PtAuAl4 [P4/mmm]
functional: PBEsol+SOC
ρ(300 K): 7.9 μΩ cm